At the r2SCAN on r2SCAN+rVV10 geometries level, a Si atom (in H8NSi3; bonded to 4 H and N) of reacted trisilylamine (split into H8NSi3 (on O and Zn) and H (on Zn)) on hydroxylated (0001) surface of wurtzite ZnO with 5.6 bridging OH groups per nm² (coverage 0.92 per nm²) (remark: the slab has an unscreened polarization field; other products may be lower) shows a Bader charge on Si in the ground state of 2.71 e, a net Bader charge of the core-ionized silicon atom, core-hole charge included of 1.92 e and a change in adsorbate Bader electron population from the ground state to the core-hole state (overestimates electron transfer) of 0.28.
According to r2SCAN on r2SCAN+rVV10 geometries, a surface Si atom (bonded to 3 N, and to N of the adsorbate; 0.2 Å below the adsorbate-free surface's top heavy atom; Si-N 1.63 to 1.79 Å, Si-adsorbate N 1.86 Å) beside intact adsorbed SiH2(NEt2)2 on bare β-Si3N4 (0001) surface (coverage 0.67 per nm²) (remark: the surface is metastable, as it has a lower form; partly dissociated, with a bond stretched by over 18%; at best metastable, as a reacted form is lower) has a Bader charge on Si in the ground state of 3.03 e and a net Bader charge of the core-ionized silicon atom, core-hole charge included of 2.91 e.
According to r2SCAN on r2SCAN+rVV10 geometries, a surface Si atom (bonded to 3 Si, and to Si of the adsorbate; 1.0 Å below the adsorbate-free surface's top heavy atom) beside reacted SiMe3Cl (split into C3H9Si (on Si) and Cl (on Si)) on unpassivated Si(111) surface in the 2×2 adatom–rest-atom structure (coverage 0.65 per nm²) (remark: the real surface's full reconstruction is left out; other products may be lower) has a Bader charge on Si in the ground state of 0.04 e and a net Bader charge of the core-ionized silicon atom, core-hole charge included of -1.55 e.
At the r2SCAN on r2SCAN+rVV10 geometries level, a surface Si atom (bonded to 2 Si and 3 Ti, and to C of the adsorbate; level with the adsorbate-free surface's top heavy atom) beside intact adsorbed COS on clean (001) face of TiSi2 in the C54 structure (coverage 0.64 per nm²) (remark: the thin slab distorts; the surface is metastable, as it has a lower form; partly dissociated, with a bond stretched by over 18%) shows a Bader charge on Si in the ground state of 0.29 e and a net Bader charge of the core-ionized silicon atom, core-hole charge included of -0.40 e.
According to r2SCAN on r2SCAN+rVV10 geometries, a surface Si atom (bonded to 3 Co and Si, and to N of the adsorbate; 0.1 Å above the adsorbate-free surface's top heavy atom) beside intact adsorbed Al(NMe2)3 on clean CoSi2(111) surface with Si–Co–Si trilayer termination (coverage 0.91 per nm²) has a Bader charge on Si in the ground state of 0.95 e and a net Bader charge of the core-ionized silicon atom, core-hole charge included of 0.08 e.
According to r2SCAN on r2SCAN+rVV10 geometries, a surface Si atom (bonded to Cl, Si and 2 Ge, and to N of the adsorbate; 1.7 Å below the adsorbate-free surface's top heavy atom) beside intact adsorbed Hf(NMe2)4 on Si0.5Ge0.5(100)-(2×1), with one Cl on each dimer atom (coverage 0.82 per nm²) (remark: one random arrangement of the alloy; at best metastable, as a reacted form is lower; less sure, as electrons probably drifted into a level that the hole pulls down) has a net Bader charge of the core-ionized silicon atom, core-hole charge included of 0.24 e.
According to r2SCAN on r2SCAN+rVV10 geometries, a Si atom (in Cl4Si2; bonded to 2 Cl and Si, and to O of the surface; one of 2 alike) of reacted Si2Cl6 (split into Cl4Si2 (on Cu and O) and 2 × Cl (on Cu)) on clean Cu2O(111) (coverage 0.81 per nm²) (remark: another termination may be more stable; the surface is metastable, as it has a lower form; other products may be lower; less sure, as electrons probably drifted into a level that the hole pulls down) has a net Bader charge of the core-ionized silicon atom, core-hole charge included of 1.53 e and a change in adsorbate Bader electron population from the ground state to the core-hole state (overestimates electron transfer) of 0.45.
At the r2SCAN on r2SCAN+rVV10 geometries level, a Si atom (in F2Si; bonded to 2 F, and to C and Si of the surface) of reacted SiF2 (turned into CH3F2Si (with CH3 from the slab, on Si)) on α-cristobalite SiO2 (101) with a trimethylsiloxy grafting density of 2.4 nm⁻² and a surface OH density of 2.4 nm⁻² (coverage 0.61 per nm²) (remark: one of several forms of this termination; other products may be lower) shows a Bader charge on Si in the ground state of 2.05 e, a net Bader charge of the core-ionized silicon atom, core-hole charge included of 1.71 e and a change in adsorbate Bader electron population from the ground state to the core-hole state (overestimates electron transfer) of 1.09.
At the r2SCAN level, a nearest-neighbor As_Ge–Si_Ge pair in argutite (GeO2) (charge -1, atom: Si with 6 O at 1.74 to 1.87 Å, part of the defect) shows a ground-state Bader charge of Si of 3.25 e.
At the r2SCAN level, interstitial Si in amorphous Ru80P20 (relaxed from the largest voids, mean over sites) (remark: a learned potential made the glass) shows a Bader charge of Si at its equilibrium site of 0.97 e, a volume assigned to silicon at rest by Bader partitioning of the charge density of 9.0 Å³, a Si magnetic moment at the energy minimum of 0 Bohr magnetons and a d_min(Si–X) at rest, X = any neighbouring atom of 2.33 Å.
At the r2SCAN level, a nearest-neighbor C_Si–F_C pair in 4H-CSi (4H polytype, charge -3, on the Si site with 4 C at 1.89 to 1.90 Å) shows a q_Bader(Si) for one atom 3.2 Å from the defect center of 2.74 e, a ⟨q_Bader⟩ over 2 C atoms at 3.2 Å from the defect centre of -2.74 e, a q_Bader(C) for one atom 3.3 Å from the defect center of -2.73 e, a q_Bader(Si) for one atom 3.5 Å from the defect center of 2.74 e, a ⟨q_Bader⟩ over 2 Si atoms at 3.6 Å from the defect centre of 2.75 e and a q_Bader(Si) for one atom 3.7 Å from the defect center of 2.75 e.
According to r2SCAN on r2SCAN+rVV10 geometries, a Si atom (bonded to 2 H and 2 Cl) of intact adsorbed SiH2Cl2 on bare anatase TiO2(101) (coverage 0.86 per nm²) (remark: at best metastable, as a reacted form is lower) has a Bader charge on Si in the ground state of 2.74 e, a net Bader charge of the core-ionized silicon atom, core-hole charge included of 1.97 e and a change in adsorbate Bader electron population from the ground state to the core-hole state (overestimates electron transfer) of 0.10.